{"formula": "a-HfO2 with an OH site density of 6.7 sites/nm²", "case": "reaction [C4H9O3P]H* + Hf(OtBu)4 → [C4H9O3P]Hf(OtBu)3* + tBuOH (Hf(OtBu)4 = tetrakis(tert-butoxo)hafnium) at a full inhibitor layer of butylphosphonic acid (bound by BuPO3H2 + OH* → PC4H10O3* + H2O; 3.3 per nm²), less one molecule per cell,, cell footprint 1.19 nm²", "xc": "r2SCAN+rVV10", "remark": "one patch of a glass that a learned potential made", "Bader atomic charge of the H atom taking part in the reaction, at the transition state [e]": 0.66, "Bader atomic charge of the Hf atom taking part in the reaction, at the transition state [e]": 2.65}
{"formula": "NiAl", "sg": "Pm-3m", "case": "O-O pair (O off-centre on a vacant Ni site), CsCl type structure, 108-site supercell", "xc": "PBEsol on rescaled r2SCAN geometries", "remark": "not checked against measurements; may include binding to the vacancy beside O; the two sharing one site, which wasn't tried, may be lower; the interaction reaches far, so further shells and periodic images may matter; only an order of magnitude, with no vibrational entropy", "log10 of the equilibrium association constant K = [XY]/([X][Y]) in dilute solution at 100 °C (pair and free-solute concentrations per host atom)": 15.7, "log10 of the equilibrium association constant K = [XY]/([X][Y]) in dilute solution at 400 °C (pair and free-solute concentrations per host atom)": 8.5}
{"formula": "non-crystalline InGaZnO4 formed by cooling at 270 kelvin per picosecond", "case": "In atom (neighbours O at 2.11, 2.20, 2.22 and 2.49 Å; nearest metal Zn at 2.80 Å; 3.05 Å from the defect) with the most spin in its sphere at an O vacancy holding one H (charge 0; as H on metal; the missing O was bonded to 2 In and 2 Zn; nearest metals Zn at 1.7 Å, Zn at 1.7 Å, In at 2.7 Å, Ga at 3.0 Å and In at 3.2 Å)", "xc": "DFT-r2SCAN", "remark": "a learned potential made the glass; the structure isn't a minimum in HSE06; it may ionize in a larger cell; this form is never the stable one in HSE06", "atomic s spin population ρ_s in the PAW sphere [electrons]": 0.178, "p component of the local spin magnetization in the PAW sphere [electrons]": 0.078, "d-orbital spin population in the atom's PAW sphere [electrons]": 0.000}
{"formula": "tantalum and nitrogen co-doped monoclinic Hf0.5Zr0.5O2 (P21/c) with cation-site and anion-site dopant fractions of 6.25% and 3.12% respectively", "case": "fully relaxed, single Hf15Zr15Ta2O62N2 SQS", "xc": "r2SCAN+rVV10", "remark": "not checked against measurements", "VRH bulk modulus [GPa]": 196, "Hill average of the shear modulus, μ_H [GPa]": 99}
{"formula": "amorphous indium gallium oxide with an atomic In:Ga ratio of 3:1", "case": "O atom (bonded to 4 In; 3.75 Å from the defect) at interstitial H (charge -1; as H on metal; nearest metals In at 1.8 Å, In at 1.9 Å, Ga at 2.8 Å, Ga at 3.0 Å and Ga at 3.7 Å)", "xc": "HSE06 on r2SCAN geometries", "remark": "such values missed their lab check; a learned potential made the glass; usually not the lowest form at this charge", "C_Q (e²qQ/h) of ¹⁷O [MHz]": 1.78}
{"formula": "nitrogen vacancy near the Si4O5N2/Si(001) interface", "case": "0.4 Å from interface 1 in a-Si4O5N2, coordinated by 3 Si", "xc": "HISS", "remark": "one site in one model; the defect moves or rebonds away from this site; the same calculation in HSE06 missed its lab check", "effective correlation energy U (negative for negative-U behavior), charge state 0 [eV]": 0.20}
{"formula": "charge-compensated Al/Ti co-doped polar orthorhombic Hf0.5Zr0.5O2 (Pca2_1) with Al on 12.5% and Ti on 6.25% of cation sites and vacancies on 3.12% of O sites", "case": "fully relaxed, single Hf13Zr13Al4Ti2O62 SQS", "xc": "DFT-PBEsol", "remark": "not checked against measurements; a more distorted form of the stress-free polar phase is lower; uncertain, as one strain is very soft", "VRH bulk modulus [GPa]": 150, "Hill average of the shear modulus, μ_H [GPa]": 69}
{"formula": "4H-SiC", "sg": "P63mc", "case": "P on C's site next to interstitial H, 4H polytype, charge 0, on the C site with 4 Si at 1.89 Å, atom: Si with 1 H at 1.54 Å, 3 C at 1.87 to 1.88 Å and 1 P at 2.23 Å, 1.5 Å from the defect", "xc": "PBEsol ΔSCF on r2SCAN geometries", "remark": "such values missed their lab check; the frozen core may make Si's shifts 10 to 20% too large", "Si 2p binding energy shift with respect to the corresponding site in the pristine bulk [eV]": -0.51, "ΔE_B(Si 2p) relative to the perfect-crystal Si site average [eV]": -0.49}
{"formula": "the reaction NH* + O* → OH* + N* on Si-terminated PtSi(011) (axes b < a < c)", "xc": "RPBE//rev-vdW-DF2", "remark": "the surface itself rearranges; the barrier may be too low, as DFT didn't follow the whole path", "activation energy relative to the separately adsorbed reactants [eV]": 1.16}
{"formula": "solid In(iPr-amd)3", "case": "molecular crystal, space group R3, 1 formula unit per primitive cell, an ordered model of a disordered crystal", "xc": "rev-vdW-DF2", "remark": "this method missed its lab check on differences between like compounds; melting and decomposition are ignored; this method overstates metal-organics' vapor pressures, on average over tenfold; this functional's sublimation energies depend on the pseudopotentials", "base-10 logarithm of the vapor pressure in Pa at 25 °C": -5.6, "base-10 logarithm of the vapor pressure in Pa at 125 °C": 0.4, "base-10 logarithm of the vapor pressure in Pa at 175 °C": 2.4, "base-10 logarithm of the vapor pressure in Pa at 225 °C": 4.0, "sublimation temperature T_sub at a vapour pressure of 1 mmHg [K]": 440}
{"formula": "decomposition of surface-bound CH3CCH2 to surface-bound CH3CCH and hydrogen adatom on W(110)", "xc": "optB88-vdW//rev-vdW-DF2", "remark": "not checked against measurements", "ΔE_r (each adsorbed species calculated separately) [eV]": -1.34}
{"formula": "polar orthorhombic (Pca21) Hf0.5Zr0.5O2 with Ce on 6.25% of the cation sites", "case": "clamped to the polar phase's (111) plane at -3% biaxial strain, in its own lowest orientation, one quasi-random Hf15Zr15Ce2O64 cell", "xc": "r2SCAN+rVV10", "mean net Bader charge of Ce [e]": 2.41, "mean net Bader charge of Hf [e]": 2.72, "mean net Bader charge of Zr [e]": 2.69, "mean net Bader charge of O [e]": -1.34}